Calculated properties

Crystal; Symmetry; Case; Functional; Density of states within about 0.2 eV of the Fermi level [states/eV per atom]
Zr4CN3; R-3m; at 6 GPa; AM05; 0.299